Simulation summary

PET-OMat-S (machine-learned potential) run on MgSc2Pt2 (space group Immm, No. 71) finished: heat of formation = -0.99 eV/atom
r2SCAN meta-GGA run on In2Sc3P4N (space group Cm, No. 8) finished: heat of formation = -0.94 eV/atom
TM run on CdMg2O3 (space group P3m1, No. 156) finished: heat of formation = -2.09 eV/atom
r2SCAN meta-GGA run on Hg3STe2 (space group Cmc21, No. 36) finished: heat of formation = -0.19 eV/atom
BEEF-vdW run on RbNaGa2Si2 (space group P4mm, No. 99) finished: heat of formation = 0.01 eV/atom
TM run on Ru3ZnAl4 (space group Pmmm, No. 47) (remark: doubtful: it includes the strain energy of another functional's geometry) finished: heat of formation = -0.57 eV/atom
r2SCAN meta-GGA run on Nb3Mo3Ge2Si (space group P-62m, No. 189) finished: heat of formation = -0.49 eV/atom
HSE06+D3(BJ) run on Bi2S2Se (space group R-3m, No. 166) finished: heat of formation = -0.44 eV/atom